HCHO adsorbed at Ru(0001) with 3.1 nm⁻² of pre-adsorbed Me-amd (1.59 nm² cell, Me-amd: N,N'-dimethylacetamidinate) was studied in rev-vdW-DF2, where its shortest bond from adsorbate C to surface Ru equals 2.25 Å, its shortest bond from adsorbate O to surface Ru equals 2.07 Å, its C-H bond length within the adsorbate equals 1.14 Å and its C-O bond length within the adsorbate equals 1.33 Å.